Simulation summary

## CaVSiO4 in Imma
r²SCAN+U results
magnetic moment per atom: 0.00 μ_B/atom

## Gd6PdZn3 in Immm, #71
r²SCAN results
calculated energy gap: 0.00 eV

## Ge3Hf3Ru2 in Cmcm, #63
GGA-PBE results
V/N: 17.4 Å3/atom

## FeLiS2 in I-42d, #122
r²SCAN results
largest atomic magnetic moment: 3.44 μB
volume magnetization μ0M: 0.00 T
energy gain of the FM state over the most stable alternative spin configuration: -489.8 meV per magnetic atom

## FeN2Y in I-42d, #122
r²SCAN+rVV10 results
magnetic moment per atom: 0.00 μ_B/atom

## Ag2AuBa3Bi3 in P63/mmc, #194
r²SCAN results
ΔEf: -0.84 eV atom⁻¹

## Sr(IO3)2 in P-3c1
r²SCAN+rVV10 results
magnetic moment per atom: 0.00 μ_B/atom

## NaSbSe2 in Cc, #9
r²SCAN+rVV10 results
density: 4.62 g/cm3
energy relative to the most stable decomposition products: 16 meV/atom
E_coh: 3.07 eV atom⁻¹
lab value: NaSbSe2 (β, NaCl type, high-temperature modification, Fm-3m): density = 4.68 g/cm³ (directly measured, not X-ray density)